Computed values

monoclinic HfO₂ [P2₁/c], aluminum at the hafnium position next to lanthanum at the hafnium position, charge -1, spin 1/2, about C1 symmetry, nucleus: La with 8 O at 2.23 to 3.26 Å, part of the defect, 2.47 Å from the atom with the most spin by HSE06 (remark: this charge is never the stable one) => spin density integrated over the atom's Voronoi cell 0.013 electrons, s contribution to the site's PAW-sphere spin magnetisation 0.002 electrons, p contribution to the site's PAW-sphere spin magnetisation 0.008 electrons, d-orbital spin population in the atom's PAW sphere 0.002 electrons, Nf↑ − Nf↓ in the atom's PAW sphere 0.002 electrons
single zirconium adatom at an A-type step, with its square microfacet, on Pd(111) by transition-state theory on r2SCAN+rVV10 with PBEsol's prefactor (remark: this method missed its lab check on barriers; the adatom is metastable, as it's lower once it enters or rearranges the surface; the slab's magnetism may be an artefact) => per-path rate constant for hopping along the foot of the step at 25 °C 1500 s⁻¹, per-path rate constant for hopping along the foot of the step at 100 °C 110000 s⁻¹, per-path rate constant for hopping along the foot of the step at 250 °C 1.6e+07 s⁻¹, per-path rate constant for hopping along the foot of the step at 400 °C 2.5e+08 s⁻¹
ordered Mg₀.₂₅Zn₀.₇₅Se [P4̄3m], vanadium at the zinc position, alloy with ordered site occupancies by DD-RSH-CAM (remark: this method missed its lab check) => maximum stable charge state 1 e, lowest stable charge state q 0.00 e
amorphous oxide of Ga and Zn in the atomic ratio 1:2, Zn atom (bonded to 4 O; 2.21 Å from the defect) at interstitial H (charge -1; as a hydroxyl; nearest metals Zn at 2.2 Å, Zn at 2.4 Å, Zn at 2.4 Å, Zn at 2.5 Å and Zn at 2.6 Å) by LAK on r2SCAN geometries (remark: such values missed their lab check; a learned potential made the glass; metals trap two of the electrons, and in HSE06 such forms are almost never as stable as charge +1; includes a lasting rearrangement of the glass) => QCC C_Q for Zn-67 32.9 MHz
aqueous equilibrium [Zn(C2H4NO2)2(H2O)2] + C2H4NO2⁻ ⇌ [Zn(C2H4NO2)3]⁻ + 2 H2O, ligand, in any protonation state: glycinate by ωB97M-V/C-PCM//B3LYP-D4 with no outer waters (remark: the same calculation in ωB97M-V/SMD missed its lab check) => log10 of the association constant at 25 °C 10.1
MoSi₂ [I4/mmm], Osᵢ migration by r2SCAN => Os magnetic moment at the saddle point 0 μB, relaxation volume at the saddle point 27.1 Å³, minimum Os-Si distance at the transition state 2.19 Å, minimum Os-Mo distance at the transition state 2.45 Å
bixbyite In₂O₃ [Ia3̄], carbon at the oxygen position, charge +3, spin 1/2, about C1 symmetry, nucleus: In with 3 O at 2.01 to 2.32 Å and 1 C at 2.12 Å, with the most spin by HSE06 (remark: this charge is never the stable one; the isotropic part lacks core polarization) => principal ¹¹⁵In hyperfine coupling constant of smallest magnitude 1175 MHz, ¹¹⁵In A-tensor principal component (middle in magnitude) 1180 MHz, A(¹¹⁵In) principal value (largest in magnitude) 1425 MHz
interstitial H in amorphous In-Ga-Sn-Zn oxide (In:Ga:Sn:Zn = 2:1:1:2), EF = E_CBM, μ = ½E(H₂) by HSE06 (remark: a learned potential made the glass; not checked against measurements; some of its traps are shallow in r2SCAN, and may ionise in a larger cell) => site-to-site standard deviation of the formation energy in charge state -1 0.49 eV
CuAu-type In₀.₅Ga₀.₅As, gold at the gallium position, total magnetic moment 0 μB for q = 0 and 1 μB for q = -1 by HSE06 (remark: the spin is unsure; such barriers missed their lab check, and real ones can be far lower) => classical electron-capture energy barrier from the crossing of the configuration-coordinate curves, initial charge 0 0.15 eV, ΔEb for e⁻ capture (Marcus), initial charge state 0 0.17 eV, classical thermal barrier for hole capture from the 1D configuration-coordinate model, starting charge state -1 0.21 eV, nonradiative hole capture barrier in the Marcus approximation, charge state -1 before capture 0.15 eV
β-Ga2O3 [C2/m], P on O's site, threefold (two tetrahedral Ga neighbors) O site, charge -1, P relaxed off the site by HSE06 (partly with r2SCAN force constants) + T-matrix (remark: not checked against measurements; the defect's scattering is probably a little low; a charged defect's resonance can depend on the cell's size) => f_res,min from the phonon scattering phase shifts, sharp or broad resonance 2.7 THz
zinc-blende Ge₀.₅Si₀.₅, magnesium at the silicon position, ordered configuration, charge state 0, spin S = 2/2, n_def = 1 × 10²⁰ cm⁻³ by r2SCAN + T-matrix and Boltzmann transport (remark: this method missed its lab check; leaves out scattering by the defect's spin or reorientation; the change in the bonds probably reaches beyond the atoms calculated; rough, as its electronic state depends on the k-points; the real, disordered material conducts heat much less well; sensitive to a small gap between the defect's levels) => phonon thermal conductivity at 300 K with mean free paths limited to 20 nm by boundary scattering 7.16 W m-1 K-1, phonon thermal conductivity at 300 K with mean free paths limited to 100 nm by boundary scattering 13.5 W m-1 K-1, phonon thermal conductivity at 300 K with mean free paths limited to 1000 nm by boundary scattering 23.4 W m-1 K-1
zinc-blende GaP, gold at the gallium position, charge -1, spin 1/2, about Cs symmetry, nucleus: P with 3 Ga at 2.33 to 2.35 Å and 1 Au at 2.42 Å, with the most spin by PBEsol on HSE06 geometries (remark: the isotropic part lacks core polarization; in a test radical the isotropic part was over 25% off the all-electron value) => isotropic ³¹P hyperfine coupling constant 194 MHz, anisotropic part of the ³¹P hyperfine tensor, (A∥ − a_iso)/2 77.0 MHz
(Y, V)-codoped t-Hf₀.₅Zr₀.₅O₂ (P42/nmc) with dopants on 9.38% and 9.38% of cation sites, respectively, fully relaxed Hf₁₃Zr₁₃Y₃V₃O₆₄ supercell, one special quasi-random structure by HSE06 (remark: the same calculation in r2SCAN+rVV10 missed its lab check; the tetragonal cell is distorted, and is tetragonal only on average) => tr(ε^S)/3 (static, relative) 36.5, lowest principal static κ at fixed strain 24.6, intermediate principal component of the static permittivity tensor (clamped) 38.3, largest principal static relative permittivity ε^S 46.6
InMe3 adsorbed on amorphous Si3N4 with 4.3 F and 4.3 NH per nm², molecular adsorption, coverage 0.86 nm⁻² by ωB97M-V//r2SCAN+rVV10 (remark: not checked against measurements; one small patch, and a learned potential made the glass; the surface is metastable, as it has a lower form) => adsorption energy, defined as E(adsorbate/surface) − E(surface) − E(free adsorbate) -0.88 eV
gas-phase reaction MoCl₄ + PH₃ → Mo(PH₂)Cl₃ + HCl by ωB97M-V//ωB97X-D3(BJ) => Eckart-barrier tunneling enhancement factor at the highest saddle point at 100 °C 2, Eckart-barrier tunneling enhancement factor at the highest saddle point at 200 °C 1.5, Eckart-barrier tunneling enhancement factor at the highest saddle point at 300 °C 1.3, Eckart-barrier tunneling enhancement factor at the highest saddle point at 400 °C 1.2
inward migration of boron at the stepped (211) surface of iridium, 1.4 B/nm², most stable site at depth ≤ 2.15 Å → most stable site at 2.15–4.3 Å depth by r2SCAN+rVV10 on rescaled rev-vdW-DF2 geometries (remark: not checked against measurements) => overall energy barrier without zero-point correction 2.50 eV
acid hydrolysis of the Si–O bond in the SiO₂ cluster model Si(OSiH₃)F₂-OSiH₃ by aqueous H₃O⁺, no further explicit waters, etchant at 1 mol/L, associative path by LC-ωPBE-D3(BJ)/SMD//B3LYP-D4 (remark: this method missed its lab check; the change with temperature is unreliable; with so few waters the barrier may be far off) => log10 of the Eyring rate constant per bond (s⁻¹) at 80 °C and 1 M etchant -3.9, log10 of the Eyring rate constant per bond (s⁻¹) at 160 °C and 1 M etchant -1.9
vacancy-compensated Ba-doped Pca2₁ Hf₀.₅Zr₀.₅O₂, Ba on 3.12% of cation sites and vacancies on 1.56% of O sites, film orientation (001), biaxial strain +1%, one Zr₁₆Hf₁₅BaO₆₃ SQS, switching path: uniform, via tetragonal by HSE06 on r2SCAN+rVV10 geometries (remark: not checked against measurements; the tetragonal structure is distorted) => energy barrier to polarisation reversal, ΔEb 51.4 meV per formula unit
bare Al(111), N atom (bonded to 2 C and Sn; one of 2 alike) of intact adsorbed Sn(NMe2)4, coverage 0.91 per nm² by PBEsol ΔSCF on r2SCAN+rVV10 geometries (remark: not checked against measurements; partly dissociated, with a bond stretched by over 18%; at best metastable, as a reacted form is lower; a charge-transfer final state, so the main line may lie higher) => N 1s BE shift vs. N bonded to 2 C and Sn in Sn(NMe2)4(g) (WF of adsorbate-free surface added) -1.62 eV
SiH₃(NiPr₂) on the bare (101̄0) surface of wurtzite ZnO, coverage 0.75 per nm², reacted: split into SiC6H16N (on O and Zn) and H (on Zn), 1 Si-H bond opened by HSE06-D3//r2SCAN+rVV10 (remark: not checked against measurements; other products may be lower) => reactive adsorption energy relative to the gas-phase molecule (negative = exothermic) -2.56 eV
isolated P adatom on Rh(110) by PBEsol (remark: the same calculation in r2SCAN+rVV10 missed its lab check on barriers) => adatom migration barrier for hopping in the most favorable direction 0.322 eV, Ed (hopping, second easiest direction) 1.265 eV
bilayer of GaSe-type Ga2SSe (S-Ga-Ga-Se from the bottom) on GaS in AbbA BccB stacking, registry given bottom first, anions in caps, strained to a shared lattice constant a by rev-vdW-DF2 with spin-orbit coupling (remark: not checked against measurements) => VBM energy at 0.14 of the way from Γ to K, with the vacuum level above the slab set to zero -5.823 eV, layer-resolved VBM weight (layer 1, numbered bottom to top) 48 %, layer-resolved VBM weight (layer 2, numbered bottom to top) 52 %, conduction band minimum at Γ relative to the top vacuum level -4.001 eV, layer-resolved CBM weight (layer 1, numbered bottom to top) 70 %, layer-resolved CBM weight (layer 2, numbered bottom to top) 30 %
the aqueous oxidation of the Si-Si bond of Si(SiH3)(OH)2-SiH3 (a cluster model of silicon) by HO2⁻, 2 further explicit waters, etchant at 1 mol/L, multistep oxidation by ωB97M-V/SMD//B3LYP-D4 (remark: this method missed its lab check) => reactant complex (RC) electronic energy relative to infinitely separated reactants -75.8 kJ mol⁻¹, TS1 electronic energy relative to the free reactants (Si-O bond forms) -52.6 kJ mol⁻¹, electronic energy change on forming the intermediate adduct from the isolated reactants -73.7 kJ mol⁻¹, relative electronic energy of TS2 (Si-O forming, Si-Si breaking, O-O breaking, H transfer) vs. separated reactants -56.1 kJ mol⁻¹, electronic energy of the product complex relative to the isolated reactants -621.4 kJ mol⁻¹
surface reaction Si₃H₈_ad → SiH₃SiH₂SiH₂_ad + H_ad on Si-terminated Mo₃Si(110) in the presence of 14.8 coadsorbed F per nm², in-plane cell area 1.35 nm² by RPBE//rev-vdW-DF2 (remark: not checked against measurements; the surface itself rearranges; the layer rearranges into a lower form than its reference; it may split as it lands; the layer has a lower arrangement that the search missed; may include a further rebuilding of the surface) => ΔrE for separately adsorbed species 0.41 eV